DFT results

Formula & Space group & Case & Theory & Remark & top zone-centre optical mode [cm^-1] \\
\hline
BaCaBiAsO6 & R3 & - & DFT-r2SCAN & without LO-TO splitting & 675 \\
Ge$_3$MoSiTi & #5 & -1.5% isotropic strain within the (010) plane & DFT-PBEsol & without LO-TO splitting & 378 \\
C$_2$CaN$_2$Se$_2$ & #15 & uniaxial strain ε = +3.6% along [010] & DFT-r2SCAN & without LO-TO splitting & 2071 \\
MgMoZr$_2$ & #123 & - & DFT-PBEsol & without LO-TO splitting & 255 \\
B$_2$NRh$_2$Sr & #139 & - & DFT-r2SCAN & without LO-TO splitting & 1168 \\
Ga$_3$InSb$_5$V & #160 & - & PET-OMat-S (machine-learned potential) & without LO-TO splitting & 231 \\
Hf$_3$N & #167 & - & PET-MAD-S 1.6 (machine-learned potential) & without LO-TO splitting & 522 \\
Ag$_2$Al$_2$La & #139 & uniaxial strain ε = +3% along [110] & DFT-PBEsol & without LO-TO splitting & 346 \\
D022 NbPd3 & I4/mmm & -0.5% biaxial strain in the (110) plane & PET-OMat-S (machine-learned potential) & without LO-TO splitting & 202 \\
AgCoInPd & #47 & - & DFT-PBEsol & doubtful: it relaxed to a cell whose proportions differ from the given one's by over 8%; without LO-TO splitting & 212 \\
AuZn & #187 & - & DFT-PBEsol & without LO-TO splitting & 163 \\
F$_6$InY & #225 & - & DFT-PBEsol & without LO-TO splitting & 607 \\
PtSSe$_3$Ti & #6 & +0.75% isotropic strain within the (100) plane & r2SCAN+D3(BJ) & without LO-TO splitting & 416 \\
Pb$_3$Se$_3$TeZn & #160 & constrained to the Pb$_3$CdSe$_3$Te lattice & MACE-MPA-0 (machine-learned potential) & without LO-TO splitting & 155 \\
ordered Cs$_{0.5}$K$_{0.5}$InO & #8 & +2.4% shear, axes [001] and [010] & PET-OMat-S (machine-learned potential) & without LO-TO splitting & 362 \\
CuInSnSe4 & I-4 & - & PET-OMat-S (machine-learned potential) & without LO-TO splitting & 214 \\
AgGa$_2$Y$_3$ & #123 & constrained to the Sc$_3$AgGa$_2$ lattice & DFT-PBEsol & without LO-TO splitting & 211 \\
HgSeSnTe & #186 & - & r2SCAN+rVV10 & without LO-TO splitting & 187 \\
Cr$_3$N & #182 & -4.5% isotropic strain within the (0001) plane & DFT-HSE06 & without LO-TO splitting & 762 \\
ZnCd4SSe4 & Imm2 & +3% shear strain between [100] and [010] & MACE-MPA-0 (machine-learned potential) & without LO-TO splitting & 256 \\
InO$_3$Sc & #74 & constrained to the YScO$_3$ lattice & DFT-PBEsol & without LO-TO splitting & 652 \\
CaSn3Se4 & Cmmm & - & DFT-r2SCAN & without LO-TO splitting & 190 \\
Hf$_2$InMo & #123 & under an applied pressure of 2 GPa & DFT-r2SCAN & without LO-TO splitting & 202 \\
TiZnZr$_2$ & #123 & - & PET-MAD-S 1.6 (machine-learned potential) & without LO-TO splitting & 197 \\